Calculated properties

- Ga4Al4AsPSb6 in Cm, at 6 GPa: PBEsol density of states N(E) averaged over approximately EF ± 0.4 eV 0.056 states/eV per atom
- Zr4Co3NiSi4 in Pm, +1.5% shear strain between [010] and [001]: PBEsol density of states N(E) averaged over approximately EF ± 0.4 eV 0.705 states/eV per atom, strain energy Es 1.274 meV/atom, tangential stress 1.878 GPa
- MoTi2SnS8 in #156: r2SCAN+rVV10 density of states N(E) averaged over approximately EF ± 0.4 eV 0.264 states/eV per atom
- LuCu6Se8 in #225: HSE06 density of states N(E) averaged over approximately EF ± 0.4 eV 0.271 states/eV per atom
- Mn2Pd3Ag4Au2 in #12, nonmagnetic calculation: SCAN+rVV10 density of states N(E) averaged over approximately EF ± 0.4 eV 1.050 states/eV per atom
- NaV2S2O in P4/mmm: PBEsol density of states N(E) averaged over approximately EF ± 0.4 eV 0.338 states/eV per atom, highest phonon frequency at q = 0 for the cell used in the calculation 648.2 1/cm, max. atomic spin moment ms 1.286 Bohr magnetons
- Mg3Y3RhCuZn in #189: GAM density of states N(E) averaged over approximately EF ± 0.4 eV 0.722 states/eV per atom
- NbC in #194: HISS density of states N(E) averaged over approximately EF ± 0.4 eV 0.304 states/eV per atom, Hill shear modulus 174.7 GPa, Young's modulus (Voigt–Reuss–Hill average) 448.4 GPa, energy difference ΔE vs. the rock salt (B1) structure 20.15 meV/atom, ν_VRH 0.284, longitudinal wave velocity of the polycrystalline aggregate 8.518 km/s [lab value: NbC (Fm-3m): Young's modulus = 580 GPa; NbC (cubic, Fm-3m): shear modulus = 200 GPa (293 K); NbC (fcc, Fm-3m): Poisson's ratio = 0.21]
- TaNbRu3 in #65: r2SCAN density of states N(E) averaged over approximately EF ± 0.4 eV 0.634 states/eV per atom, ΔE vs. Cmcm order 0.402 meV/atom
- W3GaC2 in #194, biaxially strained by -1.6% in the (0001) plane: LDA density of states N(E) averaged over approximately EF ± 0.4 eV 0.624 states/eV per atom
- MoRh in #38: PBEsol density of states N(E) averaged over approximately EF ± 0.4 eV 0.898 states/eV per atom
- Pt7Ni4 in P-1: vdW-DF-cx density of states N(E) averaged over approximately EF ± 0.4 eV 1.494 states/eV per atom, spin polarisation near the Fermi level -33.31 %, max. atomic spin moment ms 0.729 Bohr magnetons
- Mo3InC2 in P63/mmc: LDA (VWN) density of states N(E) averaged over approximately EF ± 0.4 eV 0.689 states/eV per atom
- Pd3PtNi6 in #6, ordering with Pm symmetry, 54% of pairs unlike: r2SCAN+rVV10 density of states N(E) averaged over approximately EF ± 0.4 eV 0.892 states/eV per atom, spin polarisation near the Fermi level -65.30 %, max. atomic spin moment ms 1.011 Bohr magnetons
- ScCu4As2 in #136: LAK density of states N(E) averaged over approximately EF ± 0.4 eV 0.286 states/eV per atom
- UVC2 in #62: HSE06 density of states N(E) averaged over approximately EF ± 0.4 eV 0.537 states/eV per atom